First-principles data

4H-CSi, Mg substitutional on Si paired with a Sc substitutional on Si, minimum-energy configuration at every charge state
functional: hybrid DFT (HSE06)
remark: the spin is unsure; not checked against measurements
relaxation volume (charge state +1, electron reservoir at the VBM): 16.8 Å3
Ω_rel for q = +1 with EF at the conduction-band minimum: 17.2 Å3
slope of defect formation energy vs. (001) biaxial tensile strain, charge state +1, Fermi level at VBM: -544 meV/%
dE_f/dε for uniaxial stress ∥ [100] (ε > 0 in tension, q = +1, EF = E_VBM, min. over orientations): -218 meV/%
maximum strain derivative of the defect formation energy over orientations, uniaxial tension along [100], charge state +1, Fermi level at the VBM: -214 meV/%

corundum (Al2O3), Ca substitutional on Al paired with the Al vacancy, minimum-energy configuration at every charge state
functional: hybrid DFT (HSE06)
remark: not checked against measurements
relaxation volume (charge state -3, electron reservoir at the VBM): 18.5 Å3
Ω_rel for q = -3 with EF at the conduction-band minimum: -6.1 Å3

cubic O3Y2 (Ia-3), Ge substitutional on Y paired with a Zr substitutional on Y, minimum-energy configuration at every charge state
functional: DD-r2SCAN
remark: not checked against measurements
relaxation volume ΔV_rel of the 0 charge state: -3.2 Å3
min. slope of formation energy vs. (001) biaxial tensile strain across orientational variants of the defect, charge 0: -34 meV/%
upper bound over defect orientations of the formation energy change per unit tensile biaxial strain in the (001) plane, defect charge 0: 82 meV/%
lowest slope of formation energy vs. tensile strain among defect orientations, uniaxial stress along [110], charge 0: -25 meV/%
strain derivative of the defect formation energy for uniaxial stress along [110] (tensile strain positive), charge state 0, maximum over defect orientations: 70 meV/%

ordered Hf0.5Zr0.5O2 (Pc), C substitutional on O paired with a Sc substitutional on Hf, ordered alloy, lowest-energy configuration for each charge state
functional: DD-r2SCAN
remark: not checked against measurements
relaxation volume (charge state -1, electron reservoir at the VBM): 7.0 Å3
Ω_rel for q = -1 with EF at the conduction-band minimum: 4.9 Å3
slope of defect formation energy vs. (001) biaxial tensile strain, charge state -1, Fermi level at VBM: -70 meV/%
dE_f/dε (uniaxial stress ∥ [100], tensile ε > 0, q = -1, EF = E_VBM): 90 meV/%

diamond cubic Si (Fd-3m), Au on Si's site next to B on Si's site, in its lowest form at each charge
functional: DFT (r2SCAN)
remark: the spin is unsure
relaxation volume ΔV_rel of the 0 charge state: -15.5 Å3
min. slope of formation energy vs. (001) biaxial tensile strain across orientational variants of the defect, charge 0: 45 meV/%
upper bound over defect orientations of the formation energy change per unit tensile biaxial strain in the (001) plane, defect charge 0: 267 meV/%
lowest slope of formation energy vs. tensile strain among defect orientations, uniaxial stress along [110], charge 0: -9 meV/%
strain derivative of the defect formation energy for uniaxial stress along [110] (tensile strain positive), charge state 0, maximum over defect orientations: 134 meV/%

Ge, Sb-vacancy complex, minimum-energy configuration at every charge state
functional: DD-r2SCAN
relaxation volume ΔV_rel of the 0 charge state: -8.0 Å3
min. slope of formation energy vs. (001) biaxial tensile strain across orientational variants of the defect, charge 0: 8 meV/%
upper bound over defect orientations of the formation energy change per unit tensile biaxial strain in the (001) plane, defect charge 0: 128 meV/%
lowest slope of formation energy vs. tensile strain among defect orientations, uniaxial stress along [110], charge 0: -13 meV/%
strain derivative of the defect formation energy for uniaxial stress along [110] (tensile strain positive), charge state 0, maximum over defect orientations: 125 meV/%